DFT results

adlayer of IrCp on Ir(100), slab cell with a surface area of 1.19 nm² by rev-vdW-DF2 (remark: a forced packing, past saturation) => φ (coverage 5.0 nm⁻²) 4.23 eV, average net Bader charge on each adsorbate at 5.0 nm^-2 -0.05 e
adsorbed layer of CH3O on Al-terminated NiAl(100), slab cell with a surface area of 1.0 nm² by rev-vdW-DF2 => φ (coverage 10.0 nm⁻²) 2.65 eV, average net Bader charge on each adsorbate at 10.0 nm^-2 -0.89 e, φ (coverage 11.0 nm⁻²) 2.40 eV, average net Bader charge on each adsorbate at 11.0 nm^-2 -0.89 e, φ (coverage 12.1 nm⁻²) 2.15 eV, average net Bader charge on each adsorbate at 12.1 nm^-2 -0.90 e
CN adlayer on the Al/Ru-terminated RuAl(110) surface, slab cell with a surface area of 1.01 nm² by rev-vdW-DF2 => φ (coverage 5.9 nm⁻²) 6.45 eV, average net Bader charge on each adsorbate at 5.9 nm^-2 -0.87 e, φ (coverage 7.9 nm⁻²) 5.90 eV, average net Bader charge on each adsorbate at 7.9 nm^-2 -0.99 e, φ (coverage 9.9 nm⁻²) 7.57 eV, average net Bader charge on each adsorbate at 9.9 nm^-2 -0.74 e
Mo in Im-3m, free-standing 1.18 nm thick (111) film, 13 layers of atoms, upper face decorated with ordered hydrogen adatoms at an areal density of 5.8 nm⁻² by PBEsol on rescaled r2SCAN geometries (remark: this method missed its lab check on elements' work functions) => (Φ_top + Φ_bottom)/2 4.10 eV
Ni in Fm-3m, free-standing 0.59 nm diameter [100] nanowire, 9 atoms per unit cell by PBEsol (remark: this method missed its lab check on elements' work functions) => WF 4.38 eV
Pt2Si in I4/mmm, free-standing 1.43 nm thick (112) film, 7-layer slab by PBEsol on rescaled r2SCAN geometries (remark: this method missed its lab check on elements' work functions) => WF 5.35 eV
an adlayer of Al(CH3) on Rh(100), 1.16 nm² cell by rev-vdW-DF2 => φ (coverage 0.9 nm⁻²) 5.22 eV, average net Bader charge on each adsorbate at 0.9 nm^-2 1.25 e, φ (coverage 6.9 nm⁻²) 5.01 eV, average net Bader charge on each adsorbate at 6.9 nm^-2 1.23 e, φ (coverage 8.6 nm⁻²) 5.04 eV, average net Bader charge on each adsorbate at 8.6 nm^-2 1.25 e
Cu3Al in Pmmn, free-standing 0.77 nm diameter [010] nanowire, a shorter than b, 20 atoms per repeat, as Al5Cu15 by PBEsol on rescaled r2SCAN geometries (remark: this method missed its lab check on elements' work functions) => WF 4.47 eV
Ni2Al3 in P-3m1, free-standing 0.59 nm diameter [0001] nanowire, 10 atoms per repeat, as Al6Ni4 by PBEsol on rescaled r2SCAN geometries (remark: this method missed its lab check on elements' work functions; counted from a Fermi level inside its gap) => WF 4.36 eV
initially bare Pd(111), after adsorbing 1.3 O per nm², 0.79 nm² cell by r2SCAN+rVV10 (remark: its electronic state is in doubt; r2SCAN+rVV10's magnetism here may be an artefact; this method missed its lab check on level shifts) => work function (WF) 5.45 eV, ΔΦ relative to the unmodified surface 0.19 eV
PtSi in Pnma, free-standing 1.45 nm thick (010) film, 8-layer slab by RPBE on rescaled r2SCAN geometries (remark: this method missed its lab check on elements' work functions) => WF 4.78 eV